{"formula": "hydroxylated (1̄11) surface of monoclinic HfO₂ with 2.3 terminal and 2.3 bridging OH groups per nm²", "case": "Si atom (bonded to 4 O, and to 2 O of the surface) of intact adsorbed Si(OEt)4, coverage 0.76 × 10¹⁴ cm⁻²", "xc": "PBEsol ΔSCF on r²SCAN+rVV10 geometries", "remark": "its lab check passed, but had no case like this", "binding energy Eb of the silicon 2p3/2 level with respect to the vacuum level of the surface without adsorbates (calibrated to one measured line) [eV]": 107.19}
{"formula": "adsorbate-free CoSi₂(111) cut to expose an intact Si-Co-Si sandwich layer", "case": "surface Si atom (bonded to 3 Co and 2 Si, and to C of the adsorbate; 1.4 Å below the adsorbate-free surface's top heavy atom) beside reacted CF (split into C (on Si) and F (on Si)), coverage 0.91 × 10¹⁴ cm⁻²", "xc": "PBEsol ΔSCF on r²SCAN+rVV10 geometries", "remark": "its lab check passed, but had no case like this; other products may be lower", "Si 2p3/2 core-level binding energy (CLBE, Fermi-level reference, aligned to one measured peak) [eV]": 99.78, "ΔEB(Si 2p3/2) relative to the substrate line [eV]": 0.21}